Simulation summary

Task: estimate the CCSD(T)//ωB97X-D3(BJ) result for the gas-phase dissociation LaCl2(NEt2) → LaCl(NEt2) + Cl (remark: not checked against measurements).
Answer: bond dissociation energy (BDE) at 0 K 5.29 eV

Task: estimate the PBE0-D3(BJ)//ωB97X-D3(BJ) result for the gas-phase dissociation CrO2H(NMe2) → CrO2(NMe2) + H (remark: not checked against measurements; the double hybrid and the other functionals disagree).
Answer: bond dissociation energy (BDE) at 0 K 2.16 eV

Q: What does ωB97M-V//ωB97X-D3(BJ) give for the gas-phase dissociation Zr(OMe)3(OSiMe3) → Zr(OMe)3 + OSiMe3 (remark: not checked against measurements)?
A: The bond dissociation energy (BDE) at 0 K is 5.68 eV.

Task: estimate the CCSD(T)//ωB97X-D3(BJ) result for the gas-phase dissociation SiBr(NMe2)2 → Si(NMe2)2 + Br (remark: not checked against measurements).
Answer: bond dissociation energy (BDE) at 0 K 2.15 eV

Q: What does PBE0-D3(BJ)//ωB97X-D3(BJ) give for removal of the dimethylacetamidinate ligand from Mg(OH)(Me-amd) in the gas phase, leaving Mg(OH) (Me-amd: N,N'-dimethylacetamidinato) (remark: not checked against measurements)?
A: The bond dissociation energy (BDE) at 0 K is 4.13 eV.

Task: estimate the PBE0-D3(BJ)//ωB97X-D3(BJ) result for the gas-phase dissociation ScCp2(SH) → ScCp2 + SH (remark: not checked against measurements).
Answer: bond dissociation energy (BDE) at 0 K 3.78 eV

Q: What does ωB97M-V//ωB97X-D3(BJ) give for the gas-phase dissociation Cu(nacnac)(OH2) → Cu(OH2) + nacnac (nacnac: N,N'-dimethyl-2,4-pentanediiminato) (remark: not checked against measurements)?
A: The bond dissociation energy (BDE) at 0 K is 3.64 eV.